## La₂O₃ in the amorphous state, reaction La-O + HBr → La-Br + H-O of one molecule with one La-O bond, at one 2.36 Å bond picked for a low product, with the attacked La bonded to 6 O, and the leaving O to 3 La at angles of 105° and 114° to the bond, in the product
r2SCAN+rVV10 results
remark: a learned potential made the glass; other bonds change too; the molecule falls apart with no barrier; the attacked bond doesn't fully break
Bader charge of the attacked La: 2.07 e
Bader charge of the leaving O: -1.40 e
Bader charge of the molecule's Br: -0.78 e
Bader charge of the transferred H: 0.60 e

## LaAlO₃ in the amorphous state, reaction La-O + H2 → La-H + H-O of one molecule with one La-O bond, at one 2.68 Å bond picked as typical, with the attacked La bonded to 6 O, and the leaving O to 1 Al and 3 La at angles of 92°, 100° and 141° to the bond, in the product
r2SCAN+rVV10 results
remark: a learned potential made the glass; other bonds change too; the attacked bond doesn't fully break
Bader charge of the attacked La: 2.13 e
Bader charge of the leaving O: -1.46 e
Bader charge of the molecule's attacking H: -0.60 e
Bader charge of the transferred H: 0.61 e